PBEsol on HSE06 geometries run on 3C-silicon carbide in F-43m, B_C–N_C, 3C polytype, charge +1, spin 1/2, about Cs symmetry, nucleus: Si with 2 C at 1.87 Å, 1 B at 1.91 Å and 1 N at 1.92 Å, 1.91 Å from the atom with the most spin (remark: the isotropic part lacks core polarization) finished: isotropic hyperfine interaction with the ²⁹Si nucleus = 15.2 MHz, anisotropic part b of the silicon-29 hyperfine interaction (where A∥ = a + 2b) = 0.26 MHz
r²SCAN on HSE06 geometries run on Si (silicon), Al_Si–Au_Si, charge 0, spin 1, about C3v symmetry, nucleus: Si with 4 Si at 2.34 to 2.36 Å, 3.91 Å from the atom with the most spin, mean of 6 alike (remark: the ground state is unsure; the isotropic part lacks core polarization) finished: isotropic hyperfine interaction with the ²⁹Si nucleus = -5.43 MHz, anisotropic part b of the silicon-29 hyperfine interaction (where A∥ = a + 2b) = -1.86 MHz
HSE06 hybrid DFT run on beta-Si3N4 in P63/m, Cd on Si's site, charge -1, spin 1/2, about Cs symmetry, nucleus: Si with 4 N at 1.72 to 1.73 Å, 1.73 Å from the atom with the most spin, the higher in isotropic coupling's size of 2 such (remark: the isotropic part lacks core polarization) finished: isotropic hyperfine interaction with the ²⁹Si nucleus = 29.5 MHz, anisotropic part b of the silicon-29 hyperfine interaction (where A∥ = a + 2b) = 0.18 MHz